Calculated properties

HSE06 ΔSCF on r2SCAN+rVV10 geometries gives a C atom (in CH2O; bonded to 2 H and O, and to O of the surface) of reacted HCHO (inserted into a surface Si-O bond) on a-SiO₂ (4.1 OH/nm²) (adsorption density 0.69 nm⁻²) (remark: its lab check passed, but had no case like this; one small patch, and a learned potential made the glass; the surface is metastable, as it has a lower form; other products may be lower) a C 1s core-level binding energy (CLBE, from the surface's pre-adsorption vacuum level, aligned to one measured peak) of 294.47 eV. HSE06 ΔSCF on r2SCAN+rVV10 geometries gives a C atom (bonded to 2 H and 2 C; 2.4 Å above the adsorbate-free surface's top heavy atom; one of 3 alike) of intact adsorbed HexSH on hydroxylated monoclinic HfO₂(1̄11) surface (2.3 terminal OH/nm², 2.3 bridging OH/nm²) (adsorption density 0.76 nm⁻²) (remark: its lab check passed, but had no case like this) a C 1s core-level binding energy (CLBE, from the surface's pre-adsorption vacuum level, aligned to one measured peak) of 289.88 eV. RPBE ΔSCF on r2SCAN+rVV10 geometries predicts that a C atom (in CH3; bonded to 3 H, and to 3 Ru of the surface) of the adsorbed product of the step NMe2* → NMe* + CH3* (earlier: NMe2 is adsorbed alone) on bare Ru(0001) (coverage 0.99 per nm²) (remark: its lab check passed, but had no case like this; the product may have lower forms) has an EB(C 1s) (EF = 0, calibrated to one experimental line) of 284.24 eV. r2SCAN ΔSCF on r2SCAN+rVV10 geometries predicts that a C atom (bonded to 3 H and C; one of 2 alike) of intact adsorbed AlMe2(OiPr) on hydroxylated α-Al₂O₃(0001) surface with 15.3 bridging OH groups per nm² (adsorption density 0.73 nm⁻²) (remark: its lab check passed, but had no case like this) has a C 1s core-level binding energy (CLBE, from the surface's pre-adsorption vacuum level, aligned to one measured peak) of 288.93 eV. RPBE ΔSCF on r2SCAN+rVV10 geometries predicts that a C atom (bonded to H, N and C; one of 2 alike) of intact adsorbed pyridine on Mo(110), with half a layer of O in threefold hollows (2×1) (coverage 0.89 per nm²) (remark: its lab check passed, but had no case like this) has an EB(C 1s) (EF = 0, calibrated to one experimental line) of 285.00 eV. HSE06 ΔSCF on r2SCAN+rVV10 geometries gives a C atom (bonded to N and 3 C; one of 2 alike) of gaseous 1,4-di-tert-butyl-1,4-diazabutadiene (tBu-dad) (isolated molecule) a C 1s BE (vs. E_vac, one-point calibration to experiment) of 291.36 eV and a C 1s core-level shift with respect to C bound to 4 H atoms in gaseous CH₄ of 0.52 eV.